DFT results

## cubic calcium metagermanate perovskite
r²SCAN+D3(BJ) results
highest zone-centre vibration of the computed cell: 912.4 cm⁻¹